[DFT (r2SCAN)] Ca5Au2Pb4 (space group Pbam, orthorhombic): compression modulus = 44 GPa
[hybrid DFT (HSE06)] Hf2TaO2N3 (space group Cmcm, orthorhombic): net magnetic moment μ = 0.00 μ_B/atom
[r²SCAN+rVV10] Li2Cd3SnP4 (space group I-42m, tetragonal): formation energy from the elements = -0.34 eV per atom
[DFT (r2SCAN)] YSi3 (space group P-6m2, hexagonal): ρ_calc = 3.58 g cm⁻³, signed distance to the hull of all other phases (positive above) = 135 meV per atom, energy of cohesion = 4.88 eV per atom, DOS(E_F) = 0.21 per eV per atom
[DFT (r2SCAN)] YMn2Si2 (space group I4/mmm, tetragonal): ρ_calc = 5.36 g cm⁻³, signed distance to the hull of all other phases (positive above) = -49 meV per atom, energy of cohesion = 4.61 eV per atom, DOS(E_F) = 0.38 per eV per atom [observed: density 5.18 g/cm³ (ThCr2Si2 type, powder, 293 K, from lattice constants, neutron diffraction)]
[DFT (r2SCAN)] La2ThScNi3Cu (space group Pmm2): shear modulus of elasticity = 21 GPa, elastic modulus (E) = 56 GPa
[DFT (r2SCAN)] ZnWO4 (space group P-43m), (100) surface: surface energy γ = 0.68 J/m2
[DFT (r2SCAN)] LaTaO4 (space group I4_1/a, tetragonal): formation energy from the elements = -3.51 eV per atom
[DFT (r2SCAN)] BiInSn6Te8 (space group P4/mmm, tetragonal): formation energy from the elements = -0.26 eV per atom
[DFT (r2SCAN)] ZnBeAlPN4 (space group Pna2_1, orthorhombic): computed VBM–CBM gap = 4.86 eV
[DFT (r2SCAN)] Sr7EuAg8(AsO4)8 (space group Cm, monoclinic): formation energy from the elements = -1.81 eV per atom
[DFT (r2SCAN)] HoTi31C31H (space group C2/m, monoclinic): formation energy from the elements = -0.94 eV per atom